{"formula": "MgCdInBi", "sg": "Pmmm", "xc": "optB88-vdW", "remark": "doubtful: it includes the strain energy of another functional's geometry", "energy of mixing from Mg2InBi and Cd2InBi in the P4/mmm structure [meV/atom]": -18.19}